Calculated properties

At the r2SCAN+rVV10 level, Fm-3m HfO2(110), distorted by relaxation, on Fm-3m Cu(110) (remark: an idealized interface; this method failed its lab check) shows an inverse interface capacitance with frozen ions of 0.0 m²/F and an added equivalent oxide thickness with frozen ions of 0.0 Å.

At the r2SCAN+rVV10 level, Ta$_2$O$_5$(111)/Fe(110) (remark: an idealized interface; this method failed its lab check) shows an inverse interface capacitance with frozen ions of -3.5 m²/F and an added equivalent oxide thickness with frozen ions of -1.2 Å.

According to r2SCAN+rVV10, cubic HfO$_2$(110) (distorted by relaxation)/Al(110) (remark: an idealized interface; this method failed its lab check) has an inverse interface capacitance with frozen ions of 0.3 m²/F and an added equivalent oxide thickness with frozen ions of 0.1 Å.

At the r2SCAN+rVV10 level, SiO$_2$(100) (P4$_1$2$_1$2)/Al(110) (remark: an idealized interface; this method failed its lab check) shows an inverse interface capacitance with frozen ions of 2.1 m²/F and an added equivalent oxide thickness with frozen ions of 0.7 Å.

According to r2SCAN+rVV10, ScAl$_3$N$_4$(010)/TiAl(101) (remark: an idealized interface; this method failed its lab check) has an inverse interface capacitance with frozen ions of -0.8 m²/F and an added equivalent oxide thickness with frozen ions of -0.3 Å.

According to r2SCAN+rVV10, Pnma YAlO3(001) on Fm-3m TiN(100) (remark: an idealized interface; this method failed its lab check) has an inverse interface capacitance with frozen ions of 0.3 m²/F and an added equivalent oxide thickness with frozen ions of 0.1 Å.

According to r2SCAN+rVV10, triclinic HfZrO$_4$(110)/Ti(10$\bar{1}$0), which rearranged (remark: an idealized interface; this method failed its lab check) has an inverse interface capacitance with frozen ions of -1.4 m²/F and an added equivalent oxide thickness with frozen ions of -0.5 Å.

At the r2SCAN+rVV10 level, Pm-3m BaZrO3(100) on I41/amd Mo2N(001) (remark: carriers leaked into the film; an idealized interface; this method failed its lab check) shows an inverse interface capacitance with frozen ions of -2.2 m²/F and an added equivalent oxide thickness with frozen ions of -0.7 Å.